Computed values

MnLi3O3 (P4_2/mnm) was studied in r²SCAN (remark: without scattering by spins), where its BTE-calculated LTC along the a axis at 300 K using r2SCAN equals 4.73 W/mK, its BTE-calculated b-direction phonon thermal conductivity κ_ph at 300 K in r2SCAN equals 4.73 W/mK, its lattice thermal conductivity κ_L in the c direction at 300 K from the phonon BTE with the r2SCAN functional equals 3.81 W/mK, its average lattice thermal conductivity κ_L at 300 K without isotope scattering (Boltzmann transport equation, r2SCAN) equals 4.45 W/mK and its lattice thermal conductivity along the most conductive direction at 300 K (BTE, r2SCAN) equals 4.73 W/mK.
Cu2GeTe3 (copper germanium telluride) (Imm2) was studied in r²SCAN+rVV10, where its density equals 6.11 g cm⁻³, its E_hull (compound itself excluded from the hull) equals 15 meV per atom, its atomization energy per atom equals 3.40 eV per atom and its electronic density of states at the Fermi level N(E_F) equals 0.155 per eV per atom. As measured, Cu2GeTe3 (phase not stated) has a density of 5.92 g/cm³.
Within r²SCAN, Zr2YN3 (I4/mmm) is found to have a V/N of 12.8 Å3/atom.
C (Fd-3m) was studied in r²SCAN+rVV10, where its total magnetic moment per atom equals 0.00 Bohr magnetons per atom.